Simulation summary

Compound  System  Functional  Remark  Result
non-crystalline In–Ga–Zn oxide with [In]:[Ga]:[Zn] = 1:1:2  In atom (bonded to 5 O; 3.97 Å from the defect) at an O vacancy holding one H (charge -1; as H on metal; the missing O was bonded to 1 In, 1 Ga and 2 Zn; nearest metals In at 2.0 Å, Zn at 2.0 Å, Zn at 2.1 Å, Ga at 2.2 Å and Zn at 3.4 Å)  r2SCAN meta-GGA  not checked against measurements; a learned potential made the glass; metals trap two of the electrons, and in HSE06 such forms are almost never as stable as charge +1; without the cell's charged background, about 0.2 eV higher per unit of positive charge; with the core hole its sign may differ  ΔEB(In 1s, initial state) with respect to the pristine-film In average -0.08 eV; defect-induced initial-state shift in the In 1s binding energy of the same atom 0.03 eV
Pca2₁ ZrO2 with an uncompensated oxygen-vacancy concentration of 3.12% of the O sublattice  clamped to the polar phase's (001) plane at +2% biaxial strain, in its own lowest orientation, Zr32O62 cell  DFT-LDA  not checked against measurements  shortest pseudocubic lattice parameter 4.938 Å; middle pseudocubic lattice parameter 5.118 Å; longest pseudocubic axis 5.316 Å
Ga-Zn-O in the amorphous phase (Ga:Zn at. ratio 1:2)  Zn atom (bonded to 3 O; to 4 O without the defect; 2.37 Å from the defect) at an O vacancy (charge +2; the missing O was bonded to 1 Ga and 3 Zn; nearest metals Ga at 2.1 Å, Zn at 2.4 Å, Zn at 2.4 Å, Zn at 2.6 Å and Zn at 3.3 Å)  r2SCAN meta-GGA  not checked against measurements; a learned potential made the glass; includes a lasting rearrangement of the glass; without the cell's charged background, about 0.2 eV higher per unit of positive charge; with the core hole its sign may differ  ΔEB(Zn 1s, initial state) with respect to the pristine-film Zn average 0.31 eV; defect-induced initial-state shift in the Zn 1s binding energy of the same atom 0.45 eV
otherwise H-saturated Si(110) surface  those unreacted Si-H bonds that were held in place (6 per cell) around the step BCl3(g) → BCl2* + Cl* (at two bonded surface atoms (bare Si and bare Si)), 1.3 nm² cell  finite-field PBEsol  not checked against measurements; the product may have lower forms; each bond is taken as a local mode  total IR int. of their str. modes (after step, out-of-plane E-field) 27 km/mol